DFT results

2H-CSi (No. 186), (10-10) facet, 5.3-Å-thick slab passivated with hydrogen; PBE; ionization energy 5.1 eV